* Cu2Bi2O5 in No. 166: r2SCAN+rVV10 mass per unit volume 8.52 g/cm³, formation energy ΔEcp relative to the most competing phases 276 meV per atom, E_coh 3.91 eV/atom, electronic density of states at the Fermi level N(EF) 0.16 per eV per atom
* Hf3CrN5 in No. 36: DFT-r2SCAN max. atomic moment 2.32 μ_B, magnetization 0.00 T, ferromagnetic stabilization energy relative to the lowest competing magnetic order -87 meV per magnetic atom